## ScInGa2O6 (scandium indium gallium oxide) [P-3m1], (10-10) facet, t_film = 8.6 Å
GGA-PBEsol results
calculated energy gap: 1.88 eV